Q: What does PBEsol + Boltzmann transport give for Li2AgSn [F-43m] (remark: the same calculation in r2SCAN missed its lab check)?
A: The phonon-limited resistivity at 295 K is 8.43 μΩ cm, the phonon-limited resistivity at 373 K is 10.9 μΩ cm and the phonon-limited resistivity at 673 K is 20.2 μΩ cm.